| Formula | Space group | System | Method | Remark | Result |
|---|---|---|---|---|---|
| CdH₆Sr₂ | Fm3̄m | - | DFT-PBEsol | - | compression modulus 43 GPa |
| Au₂HfRh | P4/mmm | - | BEEF-vdW | - | elastic stiffness c13 141.5 GPa; elastic stiffness c33 196.3 GPa; elastic stiffness c44 61.08 GPa; Poisson's ratio (Voigt–Reuss–Hill average) 0.380; isotropic aggregate V_P 3.693 km s⁻¹; shear sound speed (polycrystalline) 1.626 km s⁻¹ |
| Pb₄SSeTe₂ | R3̄m | - | DFT-r2SCAN | without LO-TO splitting | highest Γ-point phonon frequency 190 cm-1 |
| CdTe₅Zn₄ | Imm2 | - | DFT-r2SCAN | - | heat of formation -0.56 eV/atom |
| CuTi₅ | P4/mmm | - | DFT-PBEsol | - | heat of formation -0.03 eV/atom |
| Ge₆TaZr₂ | C222 | - | DFT-PBEsol | - | elastic-constant Debye temperature T_D 443.7 K |
| BrSbSr₂ | P4/mmm | - | AM05 | - | elastic stiffness c33 101.8 GPa; elastic stiffness c44 12.58 GPa; Poisson's ratio (Voigt–Reuss–Hill average) 0.237; isotropic aggregate V_P 3.575 km s⁻¹; shear sound speed (polycrystalline) 2.099 km s⁻¹; elastic-constant Debye temperature T_D 211.4 K |
| Cl₆K₂LaRb | R3 | +3% uniaxial strain along [0001] | r2SCANh | - | calculated smallest direct gap 6.714 eV |